Computed values

[HSE06 ΔSCF on r2SCAN geometries] Si, Au_Si-Se_Si associate, charge -1, atom: Au with 3 Si at 2.34 Å and 1 Se at 2.73 Å, part of the defect (remark: such values missed their lab check, which had only other elements; the reference defect: the ground state's spin is unsure; one k-point can split like atoms by about 0.3 eV; the frozen core may make Au's shifts too large): core-level Au 4f binding-energy shift (relative to Au on Si's site at charge -1) = -1.05 eV
[HSE06 at r2SCAN's lattice] GaP, Mg_Ga-O_P associate, trigonal C_3v center, charge q = 0 (remark: the cell may be too small): bond length Mg-O (at the defect, 64-site cell, one k-point) = 2.099 Å
[r2SCAN-D4//ωB97X-D3(BJ)] the gas-phase ligand exchange TiHCl3 + SiH4 → TiH2Cl2 + SiH3Cl (remark: not checked against measurements; the saddle lies below the separated products): activation enthalpy at 298 K (from separated reactants, singlet path) = 91.4 kJ/mol
[RPBE on r2SCAN geometries] a-SiO2 with 1.4 free OH/nm², one impact of a neutral 50 eV Ar atom, at 30° polar incidence onto a 0 K slab, trajectory passing 1.65 Å from O 0.6 Å below the top and 1.90 Å from Si 1.2 Å below the top, evaluated at the projectile's force maximum (remark: not checked against measurements; one trajectory, not a mean; a learned potential made the glass): potential energy (relative to the slab at rest and the projectile far away) = 23.48 eV
[ωB97M-V/C-PCM//B3LYP-D4] oxidation of the Ge–Si bond in Ge(OH)3-SiH3 (a cluster model of SiGe) by aqueous H2O2 in the presence of NH3, +3 explicit H2O, [preassociated etchant] = 1 M, stepwise oxidation (remark: this method missed its lab check): Gibbs energy of the reactant complex relative to the separated reactants (25 °C) = 19.2 kJ/mol, Gibbs energy of the first transition state relative to the separated reactants (Si-O forms, 25 °C) = 38.7 kJ/mol, Gibbs energy of the first intermediate relative to the separated reactants (with the bond whole, 25 °C) = 23.1 kJ/mol, Gibbs energy of the second intermediate relative to the separated reactants (with the bond broken and nothing in its place, 25 °C) = -35.7 kJ/mol, Gibbs energy of the third transition state relative to the separated reactants (Ge-O forms, O-O breaks and 2 H transfers, 25 °C) = 30.5 kJ/mol, Gibbs energy of the product complex relative to the separated reactants (25 °C) = -439.2 kJ/mol
[HSE06-D3(BJ) on r2SCAN+rVV10 geometries] bilayer of GaSe-type Ga2SSe (S-Ga-Ga-Se from the bottom) in AbbA CbbC stacking, stacking listed bottom to top, anions in uppercase (remark: not checked against measurements): electrostatic potential step (vacuum above minus below) = 425.3 mV
[r2SCAN ΔSCF on r2SCAN+rVV10 geometries] hydroxylated bixbyite In2O3(111) surface with 3.4 bridging OH groups per nm², Hf atom (in C8H25HfN4; bonded to 4 N, and to 2 O of the surface) of reacted Hf(NMe2)4 (turned into C8H25HfN4 (with H from the slab, on In and O)), adsorbed at an areal density of 0.56/nm² (remark: not checked against measurements; other products may be lower; less sure for a transition metal in a compound): core-level Hf 4f7/2 binding-energy shift (relative to Hf bonded to 4 N in gaseous Hf(NMe2)4) = -0.16 eV, initial-state part of the Hf 4f7/2 shift (relative to Hf bonded to 4 N in gaseous Hf(NMe2)4) = 0.78 eV, final-state (screening) part of the Hf 4f7/2 shift (relative to Hf bonded to 4 N in gaseous Hf(NMe2)4) = -0.94 eV
[r2SCAN] anatase TiO2 (I41/amd) with Ge on 3.12% of the Ti sites (9.1×10²⁰ cm⁻³), periodic array of neutral dopants, at the undoped r2SCAN lattice, no spin-orbit coupling (remark: the same calculation in HSE06 missed its lab check): calculated change in the band gap on doping (between the host-like band edges) = 0.038 eV
[r2SCAN] a-InGaO (In:Ga = 1:1), O atom (bonded to 2 In and 2 Ga; 3.17 Å from the defect) at an O vacancy with one H 3.2 Å away (charge -1; as H on metal; the missing O was bonded to 3 In and 1 Ga; the metals nearest to the vacant site are Ga at 1.7 Å, In at 1.8 Å, In at 2.5 Å, Ga at 3.6 Å and Ga at 3.7 Å) (remark: not checked against measurements; a learned potential made the glass; metals trap two of the electrons, and in HSE06 such forms are almost never as stable as charge +1; without the cell's charged background, about 0.2 eV higher per unit of positive charge; with the core hole its sign may differ): initial-state O 1s binding-energy shift (relative to its element's mean in the defect-free film) = 0.14 eV, initial-state O 1s binding-energy shift (relative to the same atom without the defect) = 0.32 eV
[rev-vdW-DF2] WOI3* → WI3* + O* on W(110) (remark: this method puts whole depositions too far uphill; a bond is so stretched that an adsorbate may be little more than its pieces): reaction energy (each species adsorbed separately) = -0.73 eV
[r2SCAN+rVV10] SiH2Cl2 adsorption complex on clean Nb(110), coverage 0.81 per nm², reacted: split into SiH (on Nb), H (on Nb) and 2 × Cl (on Nb), 1 Si-H and 2 Si-Cl bonds opened (remark: this method missed its lab check; other products may be lower): reactive adsorption energy from the gas (negative if exothermic) = -6.14 eV
[r2SCAN ΔSCF on r2SCAN+rVV10 geometries] bare Si0.5Ge0.5(100) in the p(2×2) buckled-dimer reconstruction, surface Si atom (bonded to Si and 2 Ge, and to F of the adsorbate; 0.5 Å below the adsorbate-free surface's top heavy atom; one of 2 alike) beside reacted WF6 (split into F5W (on Ge and Si) and F (on Si)), adsorbed at an areal density of 0.82/nm² (remark: its lab check passed, but had no case like this; one random arrangement of the alloy; other products may be lower; less sure, as electrons probably drifted into a level that the hole pulls down): core-level Si 2p3/2 binding energy (from the vacuum level of the adsorbate-free surface, calibrated to one measured line) = 105.24 eV, core-level Si 2p3/2 binding-energy shift (relative to the substrate's own line) = 1.03 eV, final-state (screening) part of the Si 2p3/2 shift (relative to the substrate's own line) = 0.35 eV